At the RPBE level, Si diffusion along the Σ3 (112)[1-10] symmetric tilt grain boundary in fcc Rh (remark: the same calculation in r2SCAN missed its lab check) shows an E$_m$ of the substitutional Si–Rh vacancy pair along [1-10] of 0.81 eV, an E$_m$ of the substitutional Si–Rh vacancy pair along [11-1] of 0.85 eV, an E$_m$^[1-10] (Si interstitial/interstitialcy) of 1.27 eV and an E$_m$^[11-1] (Si interstitial/interstitialcy) of 2.16 eV.